Computed values

We ran DFT (r2SCAN) on the Si vacancy near the interface of a SiO2 layer on 4H-SiC(1-100) (4-fold C-coordinated site in 4H-SiC, 5.5 Å away from interface 1) (remark: one site in one model; one charge is only metastable; the same calculation in HSE06 missed its lab check) and found that its -3/-4 trap level above the valence band edge of 4H-SiC is 2.99 eV.